Simulation summary

Within r2SCAN+rVV10, a surface Ta atom (bonded to 5 N, and to F of the adsorbate; 0.5 Å below the adsorbate-free surface's top heavy atom) beside adsorbed atomic F on bare cubic TaN(100), distorted (coverage 0.65 per nm²) (remark: the thin slab distorts; the surface is metastable, as it has a lower form) is found to have a d$_{min}$(Ta–N) of 2.19 Å, a largest bond length d(Ta–N) of 2.34 Å and a distance from surface Ta to the bonded F atom of the adsorbate of 1.91 Å.